First-principles data

polar o-phase (Pca21) HfO₂(001) with RhAl(110) top and bottom contacts shorted together, 8 cation planes thick, CsCl-type RhAl strained to fit the film, abrupt single-domain model, polarization counted from cubic fluorite, at the interface that the polarization points away from by r2SCAN+rVV10 (remark: not checked against measurements) => distance from the film's outermost cations to the electrode's first plane 2.78 Å, buckling of the electrode's first plane 0.31 Å, Bader charge of the nearer half of the electrode 4.20 e/nm², mean Bader charge of the film's outermost O -1.44 e, greatest height of the film's O beyond its outermost cations 1.71 Å
Pca2₁ ZrO₂ with 6.25% Ga on cation sites, compensated by vacancies on 1.56% of O sites, (111) film at 0% biaxial strain, one quasi-random Zr30Ga2O63 cell by r2SCAN+rVV10 (remark: not checked against measurements) => lattice constant a 5.264 Å, lattice constant b 5.050 Å, lattice constant c 5.071 Å
gas-phase dissociative electron attachment e⁻ + n-C4H10 → nPr⁻ + CH3, parent molecule: butane by ωB97M-V//ωB97X-D3(BJ) (remark: not checked against measurements) => thermochemical threshold energy at 0 K 3.84 eV
an adlayer of AlF on Ru(0001), 1.02 nm² cell by r2SCAN+rVV10//rev-vdW-DF2 (remark: not checked against measurements) => mean adsorption energy per adsorbate (negative if bound) (1.0 per nm²) -3.41 eV, mean adsorption energy per adsorbate (negative if bound) (7.9 per nm²) -3.90 eV, mean adsorption energy per adsorbate (negative if bound) (11.8 per nm²) -3.86 eV, mean adsorption energy per adsorbate (negative if bound) (13.8 per nm²) -3.70 eV, mean adsorption energy per adsorbate (negative if bound) (14.7 per nm²) -3.61 eV, mean adsorption energy per adsorbate (negative if bound) (15.7 per nm²) -3.54 eV
sinoite (disilicon dinitride oxide), complex of a F substitutional on O and antisite O on the N sublattice, charge 0, atom: F with 1 Si at 1.64 Å, part of the defect by HSE06 ΔSCF on r2SCAN geometries (remark: such values missed their lab check, which had only other elements) => core-level F 1s binding-energy shift (relative to F on O's site at charge +1) -3.76 eV
hafnium orthosilicate in I4₁/amd, Fᵢ diffusion, path: the lowest for long-range travel along one line, charge +1 by DFT-HSE06 (remark: a rival form or path lies close; not checked against measurements) => lowest principal value of the saddle's elastic dipole less the ground state's orientation average (positive if it expands the crystal) -15.5 eV, middle principal value of the saddle's elastic dipole less the ground state's orientation average (positive if it expands the crystal) -8.3 eV, highest principal value of the saddle's elastic dipole less the ground state's orientation average (positive if it expands the crystal) -0.4 eV
dehydrated amorphous SiO₂ surface exposing strained silicon atoms and bearing 1.4 free OH groups per square nanometer, C atom (bonded to 4 C) of intact adsorbed tBuCOOH, coverage 0.69 per nm² by r2SCAN ΔSCF on r2SCAN+rVV10 geometries (remark: not checked against measurements; one small patch, and a learned potential made the glass; the surface is metastable, as it has a lower form; at best metastable, as a reacted form is lower) => core-level C 1s binding-energy shift (relative to C bonded to 4 C in gaseous tBuCOOH) 0.74 eV, initial-state part of the C 1s shift (relative to C bonded to 4 C in gaseous tBuCOOH) 1.38 eV, final-state (screening) part of the C 1s shift (relative to C bonded to 4 C in gaseous tBuCOOH) -0.64 eV
amorphous Al3O3N, one H2O molecule, at one cell's lowest site, centred 1.6 Å from the nearest atom of the undisturbed glass, closest contact H to O 1.52 Å by rev-vdW-DF2 on r2SCAN+rVV10 geometries (remark: not checked against measurements; a learned potential made the glass; bonds of the glass change; for the intact gas, which may also react with the glass) => solution energy (from the free gas, negative if bound) 0.33 eV
the gas-phase dissociative ionization e⁻ + AcOtBu → tBu⁺ + OAc + 2 e⁻, parent molecule: tert-butyl acetate by B2GP-PLYP-D3(BJ)//ωB97X-D3(BJ) (remark: this method's mean absolute error is over its lab check's limit) => thermochemical threshold energy at 0 K 10.36 eV
an extra K atom in hydrogenated amorphous silicon carbonitride (SiCN:H) with 39% H, Fermi level at mid-gap by HSE06 on r2SCAN geometries (remark: not checked against measurements; the glass is a bond-switching model) => most stable charge state 1 e
amorphous In-Ga-Zn-O (In:Ga:Zn = 2:2:1), O atom (bonded to 2 In and 1 Zn; 3.55 Å from the defect) at interstitial H (charge +1; as a hydroxyl; nearest metals Zn at 2.5 Å, Zn at 2.6 Å, Ga at 2.7 Å, In at 2.7 Å and In at 2.9 Å) by DFT-r2SCAN (remark: such values missed their lab check; a learned potential made the glass) => quadrupole coupling C_Q of ¹⁷O 4.90 MHz, field-gradient asymmetry η 0.39
gaseous 1,2,4-triazole, C atom (bonded to H and 2 N; C-N 1.32 to 1.34 Å), isolated molecule by r2SCAN on r2SCAN+rVV10 geometries => Bader charge of C (ground state) 1.09 e, Bader charge of C (with the core hole, counting its charge) -0.22 e